r2SCAN run on KLaHf2Se6 in P4/mmm (remark: doubtful: it includes the strain energy of another functional's geometry) finished: ΔEf = -1.59 eV/atom
PBE+D4 run on w-BN, +2.4% biaxial strain in the (0001) plane finished: lowest ω_opt(Γ) (< 0 if imaginary) = 469.5 cm-1